Calculations on trigonal gallium aluminum nitride GaAlN2 [P3m1] (+1.5% biaxial strain in the (10-10) plane) with PBEsol yield a strain energy of 5.828 meV/atom and an average in-plane stress (tensile positive) of 5.713 GPa.
Calculations on monoclinic Al4P3Sb [Cm] (+1.2% shear strain between [010] and [001]) with LAK yield a strain energy of 0.549 meV/atom and a tangential stress of 0.634 GPa.
With CHGNet 0.3.0+D3(BJ) (machine-learned potential), we obtain for hexagonal IK10N3 [P-6m2] (+1.2% uniaxial strain along [0001]) a strain energy of 0.284 meV/atom and a stress along the uniaxial loading direction (positive for tension) of 0.256 GPa.
Calculations on Be2C [Fm-3m] (+2.4% biaxial strain in the (110) plane) with SevenNet-l3i5 (machine-learned potential) yield a strain energy of 12.49 meV/atom and an average in-plane stress (tensile positive) of 12.00 GPa.
Calculations on ZrTi3Si4 [P21/m] (+2.25% uniaxial strain along [010], other dimensions held) with PBEsol yield a strain energy of 6.209 meV/atom and a stress along the uniaxial loading direction (positive for tension) of 5.765 GPa.
With Stillinger-Weber (force field), we obtain for monoclinic cadmium mercury zinc selenide Cd2HgZnSe4 [Cm] (+2% biaxial strain in the (001) plane, other dimensions held) a strain energy of 8.409 meV/atom and an average in-plane stress (tensile positive) of 2.471 GPa.
With PET-OMAD-S (machine-learned potential), we obtain for tetragonal InTe [I4/mcm] (-2.25% uniaxial strain along [110]) a strain energy of 1.779 meV/atom and a stress along the uniaxial loading direction (positive for tension) of -0.835 GPa.
With SevenNet-l3i5 (machine-learned potential), we obtain for monoclinic Co2Ge3Ni2Si [Pm] (+1.6% biaxial strain in the (001) plane) a strain energy of 3.315 meV/atom and an average in-plane stress (tensile positive) of 2.481 GPa.
Calculations on rhombohedral intermetallic Mo6Al7 [R-3m] (+1.6% uniaxial strain along [11-20], other dimensions held) with EAM (force field) yield a strain energy of 3.434 meV/atom and a stress along the uniaxial loading direction (positive for tension) of 4.213 GPa.
Calculations on monoclinic barium strontium titanium oxide BaSrTi2O6 [Pm] (+2.4% biaxial strain in the (001) plane) with PBE yield a strain energy of 6.123 meV/atom and an average in-plane stress (tensile positive) of 3.365 GPa.
Calculations on rhombohedral As4Ga5Sb [R3m] (-2% biaxial strain in the (10-10) plane) with GFN1-xTB (tight binding) yield a strain energy of 6.646 meV/atom and an average in-plane stress (tensile positive) of -2.191 GPa.
With GFN1-xTB (tight binding), we obtain for Ga3PAs2 [Cm] (+1% uniaxial strain along [010]) a strain energy of 0.559 meV/atom and a stress along the uniaxial loading direction (positive for tension) of 0.783 GPa.
Calculations on orthorhombic Cu2FeGeS4 [Fmm2] (+3% shear strain between [010] and [001]) with SevenNet-l3i5 (machine-learned potential) yield a strain energy of 1.666 meV/atom and a tangential stress of 0.953 GPa.
With PBEsol, we obtain for orthorhombic strontium hafnium oxide SrHfO3 [Pnma] (+2.4% biaxial strain in the (001) plane) (remark: doubtful) a strain energy of 13.30 meV/atom.
With rev-vdW-DF2, we obtain for orthorhombic GeS (-2% uniaxial strain along [010]) a strain energy of 1.374 meV/atom and a stress along the uniaxial loading direction (positive for tension) of -1.155 GPa.
With PBE, we obtain for trigonal silver copper chloride AgCuCl2 [P3m1] (-2.4% biaxial strain in the (0001) plane) a strain energy of 3.113 meV/atom and an average in-plane stress (tensile positive) of -0.824 GPa.
With PBE+D3(BJ), we obtain for monoclinic Mo3S6Se2Ta [Pm] (+2% biaxial strain in the (001) plane) a strain energy of 11.18 meV/atom and an average in-plane stress (tensile positive) of 4.723 GPa.
Calculations on trigonal MoNbSSe3 [P3m1] (+3% biaxial strain in the (0001) plane, other dimensions held) with PBEsol (remark: doubtful: it includes the strain energy of another functional's geometry) yield a strain energy of 25.12 meV/atom.
Calculations on orthorhombic O6Sb2W [Aea2] (+1% biaxial strain in the (010) plane) with PET-OMat-S (machine-learned potential) (remark: doubtful: it relaxed to a cell whose proportions differ from the given one's by over 8%) yield a strain energy of 1.455 meV/atom and an average in-plane stress (tensile positive) of 1.515 GPa.
With PBE, we obtain for a 2D sheet of MoSSe (-0.75% uniaxial strain in its plane, at right angles to a shortest lattice vector) a strain energy of 0.647 meV/atom and an in-plane uniaxial stress (+ tensile, − compressive) of -0.868 N/m.
Calculations on trigonal GaIn3S2Se2 [P3m1] (+3% biaxial strain in the (0001) plane) with MACE-MPA-0+D3(BJ) (machine-learned potential) yield a strain energy of 14.46 meV/atom and an average in-plane stress (tensile positive) of 2.683 GPa.
Calculations on Al2CS [R3m] (-1% uniaxial strain along [11-20]) with PET-OMAD-S (machine-learned potential) yield a strain energy of 0.870 meV/atom and a stress along the uniaxial loading direction (positive for tension) of -1.830 GPa.
Calculations on h-FeLuO3 [P63cm] (-2.4% uniaxial strain along [0001], other dimensions held) with CHGNet 0.3.0 (machine-learned potential) yield a strain energy of 5.716 meV/atom and a stress along the uniaxial loading direction (positive for tension) of -6.222 GPa.
Calculations on InGa7PAs7 [Cm] (+1% biaxial strain in the (001) plane) with MACE-MPA-0+D3(BJ) (machine-learned potential) yield a strain energy of 1.769 meV/atom and an average in-plane stress (tensile positive) of 1.197 GPa.
With PET-MAD-S 1.6 (machine-learned potential), we obtain for a sheet of WMoS4 (+1.5% uniaxial strain in its plane, at right angles to a shortest lattice vector, other dimensions held) a strain energy of 2.837 meV/atom and an in-plane uniaxial stress (+ tensile, − compressive) of 2.051 N/m.
With r2SCAN, we obtain for monoclinic indium aluminum arsenide In6AlAs7 [Cm] (+1.6% uniaxial strain along [100], other dimensions held) a strain energy of 1.983 meV/atom and a stress along the uniaxial loading direction (positive for tension) of 1.425 GPa.
With PET-OMAD-S (machine-learned potential), we obtain for Pt3Sb [I4/mmm] (+1.5% shear strain between [100] and [001]) a strain energy of 0.467 meV/atom and a tangential stress of 0.613 GPa.
Calculations on trigonal HgMg3S2Se2 [P3m1] (-2% biaxial strain in the (11-20) plane) with TPSS yield a strain energy of 4.379 meV/atom and an average in-plane stress (tensile positive) of -1.301 GPa.
With PBEsol, we obtain for Sn3Ge5 [Pm] (+4.5% shear strain between [100] and [010]) a strain energy of 5.489 meV/atom and a tangential stress of 1.484 GPa.
Calculations on rhombohedral indium scandium aluminum oxide InSc2AlO6 [R3] (+1.5% biaxial strain in the (0001) plane, other dimensions held) with HSE06 (remark: doubtful: it includes the strain energy of another functional's geometry) yield a strain energy of -7.644 meV/atom.
With Stillinger-Weber (force field), we obtain for rhombohedral S2Se2TeZn5 [R3m] (-0.8% biaxial strain in the (0001) plane) a strain energy of 1.615 meV/atom and an average in-plane stress (tensile positive) of -1.426 GPa.
Calculations on cubic lithium gold antimonide Li2AuSb [F-43m] (+1.6% uniaxial strain along [111]) with MACE-MPA-0 (machine-learned potential) yield a strain energy of 1.292 meV/atom and a stress along the uniaxial loading direction (positive for tension) of 1.403 GPa.